Within HSE06, a vanadium dopant on an Al site in aluminum nitride (AlN) (charge +1, spin 1/2, about Cs symmetry, nucleus: N with 1 V at 1.91 Å and 3 Al at 1.92 to 1.93 Å, 1.91 Å from the atom with the most spin, mean of 3 alike) (remark: sensitive to the k-mesh) is found to have a principal ¹⁴N hyperfine value (smallest in size) of -0.62 MHz, a principal ¹⁴N hyperfine value (middle in size) of -5.12 MHz, a principal ¹⁴N hyperfine value (largest in size) of -5.63 MHz and a core-polarization part of the isotropic ¹⁴N hyperfine coupling of 0.36 MHz.